Computed values

| Crystal | Space group | System | Theory | Density of electronic states g(E) within roughly 0.2 eV on either side of the Fermi level [states/eV per atom] |
|---|---|---|---|---|
| ScLi6Pb | R-3m, No. 166 | keeping the NaLi6Sc lattice | LAK | 0.747 |